## SnTa$_{2}$Ti (space group Cmcm)
r²SCAN results
plasma frequency: 2.48 eV
rms Fermi velocity: 2.21 ×10⁵ m/s
resistivity times mean free path: 19.3 ×10⁻¹⁶ Ω m²
lowest plasma frequency: 1.84 eV
highest plasma frequency: 3.00 eV
resistivity times mean free path along best axis: 13.8 ×10⁻¹⁶ Ω m²

## NiPd6Zn5 (space group Cmmm)
r²SCAN results
plasma frequency: 4.03 eV
rms Fermi velocity: 5.35 ×10⁵ m/s
resistivity times mean free path: 18.2 ×10⁻¹⁶ Ω m²
lowest plasma frequency: 2.89 eV
highest plasma frequency: 5.16 eV
resistivity times mean free path along best axis: 12.2 ×10⁻¹⁶ Ω m²

## Au$_{5}$CuMn (space group P4/mmm)
r²SCAN results
plasma frequency: 4.68 eV
rms Fermi velocity: 8.07 ×10⁵ m/s
resistivity times mean free path: 19.6 ×10⁻¹⁶ Ω m²
lowest plasma frequency: 3.25 eV
highest plasma frequency: 5.25 eV
resistivity times mean free path along best axis: 15.8 ×10⁻¹⁶ Ω m²

## BiPt$_{2}$Er$_{5}$ (space group I4/mcm)
r²SCAN results
plasma frequency: 1.89 eV
rms Fermi velocity: 2.22 ×10⁵ m/s
resistivity times mean free path: 33.2 ×10⁻¹⁶ Ω m²
lowest plasma frequency: 1.81 eV
highest plasma frequency: 2.04 eV
resistivity times mean free path along best axis: 30.4 ×10⁻¹⁶ Ω m²

## AlZn$_{3}$Pt$_{4}$Y$_{2}$ (space group P$\bar{4}$m2)
r²SCAN results
plasma frequency: 4.90 eV
rms Fermi velocity: 6.07 ×10⁵ m/s
resistivity times mean free path: 12.9 ×10⁻¹⁶ Ω m²
lowest plasma frequency: 4.40 eV
highest plasma frequency: 5.14 eV
resistivity times mean free path along best axis: 11.2 ×10⁻¹⁶ Ω m²

## Bi$_{2}$In$_{9}$Zn (space group P4/mmm)
r²SCAN results
plasma frequency: 6.61 eV
rms Fermi velocity: 9.84 ×10⁵ m/s
resistivity times mean free path: 12.0 ×10⁻¹⁶ Ω m²
lowest plasma frequency: 4.05 eV
highest plasma frequency: 7.58 eV
resistivity times mean free path along best axis: 9.45 ×10⁻¹⁶ Ω m²

## AgCu$_{4}$Sc (space group F$\bar{4}$3m)
r²SCAN results
plasma frequency: 4.27 eV
rms Fermi velocity: 3.95 ×10⁵ m/s
resistivity times mean free path: 12.1 ×10⁻¹⁶ Ω m²

## Al$_{4}$Pt$_{3}$IrCa$_{2}$ (space group P$\bar{4}$m2)
r²SCAN results
plasma frequency: 4.31 eV
rms Fermi velocity: 6.19 ×10⁵ m/s
resistivity times mean free path: 17.3 ×10⁻¹⁶ Ω m²
lowest plasma frequency: 3.82 eV
highest plasma frequency: 4.54 eV
resistivity times mean free path along best axis: 15.0 ×10⁻¹⁶ Ω m²

## Pd$_{4}$Ca$_{7}$Sr$_{3}$ (space group C2/m)
r²SCAN results
plasma frequency: 2.17 eV
rms Fermi velocity: 3.04 ×10⁵ m/s
resistivity times mean free path: 34.4 ×10⁻¹⁶ Ω m²
lowest plasma frequency: 1.91 eV
highest plasma frequency: 2.33 eV
resistivity times mean free path along best axis: 30.9 ×10⁻¹⁶ Ω m²

## Ag$_{3}$ScY$_{2}$ (space group P4/mmm)
r²SCAN results
plasma frequency: 4.78 eV
rms Fermi velocity: 5.68 ×10⁵ m/s
resistivity times mean free path: 12.6 ×10⁻¹⁶ Ω m²
lowest plasma frequency: 4.39 eV
highest plasma frequency: 4.96 eV
resistivity times mean free path along best axis: 11.6 ×10⁻¹⁶ Ω m²

## AuPtRhZr (space group Pmmm)
r²SCAN results
plasma frequency: 2.51 eV
rms Fermi velocity: 6.47 ×10⁵ m/s
resistivity times mean free path: 57.7 ×10⁻¹⁶ Ω m²
lowest plasma frequency: 2.30 eV
highest plasma frequency: 2.76 eV
resistivity times mean free path along best axis: 46.4 ×10⁻¹⁶ Ω m²

## ZnYSi (space group P$\bar{6}$m2)
r²SCAN results
plasma frequency: 4.48 eV
rms Fermi velocity: 6.18 ×10⁵ m/s
resistivity times mean free path: 15.6 ×10⁻¹⁶ Ω m²
lowest plasma frequency: 4.03 eV
highest plasma frequency: 4.68 eV
resistivity times mean free path along best axis: 14.9 ×10⁻¹⁶ Ω m²

## In$_{2}$PdRh (space group P4/mmm)
r²SCAN results
plasma frequency: 5.79 eV
rms Fermi velocity: 6.63 ×10⁵ m/s
resistivity times mean free path: 11.6 ×10⁻¹⁶ Ω m²
lowest plasma frequency: 5.16 eV
highest plasma frequency: 6.89 eV
resistivity times mean free path along best axis: 9.06 ×10⁻¹⁶ Ω m²

## Sn$_{2}$Pd$_{4}$Ba$_{3}$ (space group C2/m)
r²SCAN results
plasma frequency: 3.28 eV
rms Fermi velocity: 4.30 ×10⁵ m/s
resistivity times mean free path: 21.9 ×10⁻¹⁶ Ω m²
lowest plasma frequency: 1.22 eV
highest plasma frequency: 4.41 eV
resistivity times mean free path along best axis: 13.5 ×10⁻¹⁶ Ω m²

## CuBa$_{2}$GeSi$_{2}$ (space group Fmmm)
r²SCAN results
plasma frequency: 1.17 eV
rms Fermi velocity: 3.08 ×10⁵ m/s
resistivity times mean free path: 117 ×10⁻¹⁶ Ω m²
lowest plasma frequency: 0.81 eV
highest plasma frequency: 1.48 eV
resistivity times mean free path along best axis: 82.3 ×10⁻¹⁶ Ω m²

## AlPd$_{12}$Y$_{4}$ (space group Im$\bar{3}$m)
r²SCAN results
plasma frequency: 3.28 eV
rms Fermi velocity: 8.00 ×10⁵ m/s
resistivity times mean free path: 36.9 ×10⁻¹⁶ Ω m²